Crystal; System; Functional; Remark; Reaction energy with products at infinite separation [eV]; Reaction energy to the adsorbed products, before desorption [eV]; E_des of the gaseous product [eV]
amorphous SiO2 surface with an OH density of 4.1 nm⁻²; "reaction O-H* + O-GaEt2* → (O)2GaEt* + C2H6 (later ligand exchange; following O-H* + GaEt3 → O-GaEt2* + C2H6; the grafted Ga is bonded to one O and one OH of the surface), 1.45 nm² surface cell"; ωB97M-V//r2SCAN+rVV10; "not checked against measurements; one patch of a glass that a learned potential made"; -0.26; -0.52; 0.26